[HSE06] cesium cadmium iodide (CsCdI3) [P-1, no. 2]: mean atomic volume = 57.8 Å³/atom
[r²SCAN] titanium tantalum nitride (Ti3Ta2N6) [C2/m, no. 12]: mean atomic volume = 10.5 Å³/atom
[r²SCAN] lithium zinc aluminum antimonide (LiZnAl4Sb5) [I-4, no. 82]: mean atomic volume = 27.0 Å³/atom
[r²SCAN+D3] Ca(OH)2·H2O [Pm]: mean atomic volume = 8.5 Å³/atom
[HSE06] lithium lutetium niobium oxide (LiLu2NbO6) [P21, no. 4]: mean atomic volume = 12.1 Å³/atom
[r²SCAN] Na2MnP [P4/nmm]: mean atomic volume = 22.9 Å³/atom
[r²SCAN] Ca2Pt2Bi intermetallic [C2/c, no. 15]: mean atomic volume = 23.2 Å³/atom
[GGA-PBE] CuTiF6 [P-1]: mean atomic volume = 14.2 Å³/atom
[r²SCAN] lutetium iron oxide (Lu4Fe3O12) [C2/m, no. 12]: mean atomic volume = 11.3 Å³/atom
[r²SCAN+rVV10] ordered Ca3Sb1.5As0.5 [R-3c, no. 167]: mean atomic volume = 30.9 Å³/atom
[HSEsol] Cs2RbI3 [C2/m]: mean atomic volume = 53.8 Å³/atom
[r²SCAN] Ba2LaSb4 [R-3m]: mean atomic volume = 38.6 Å³/atom